Simulation summary

r²SCAN+rVV10 with HSE06 band edges gives Nb_Hf in 1T-hafnium disulphide (in the growth that favours it most) a formation energy ΔEf with the Fermi level at the center of the bandgap of 0.50 eV.

r2SCAN predicts that the 197Au Mössbauer spectrum of AuYSi (#187) has a ΔEQ(Au) of 2.82 mm/s, an electric field gradient Vzz at Au of 26.6 ×10²¹ V/m² and an asymmetry parameter of the electric field gradient at Au of 0.00.

r²SCAN+rVV10 gives Au2Ba6AsI3 (#12) an electric field gradient Vzz at Au of 28.2 ×10²¹ V/m², an asymmetry parameter of the electric field gradient at Au of 0.18, an unsigned quadrupole coupling constant (QCC) of Au of 373 MHz, a highest NQR transition frequency for Au of 187 MHz and an electric field gradient Vzz at As of 3.16 ×10²¹ V/m².

r²SCAN with hybrid band edges predicts that the 1L WS2–a-B2O3 interface (remark: a learned potential made the glass; this method failed its lab check) has a conduction band discontinuity (insulator minus the semiconductor) of 3.292 eV.

r2SCAN predicts that La2Ni3IrSn4 (P-4m2) has an electric field gradient Vzz at Ir of -9.95 ×10²¹ V/m² and an asymmetry parameter of the electric field gradient at Ir of 0.00.

GW (G0W0 from r²SCAN) gives CuSmBaS3 (#63) (remark: 4f levels left out) a calculated direct band gap of 2.57 eV.

r²SCAN+rVV10 with HSE06 band edges gives the SiO2 (101) (P4_12_12)/rhombohedral BiI3 (01-12) heterointerface (remark: this method missed its lab check) a conduction band step from the substrate to the film of 3.23 eV.

r2SCAN predicts that In2ScY6 (#12) has an unsigned quadrupole coupling constant (QCC) of In of 146 MHz and a highest NQR transition frequency for In of 24.1 MHz.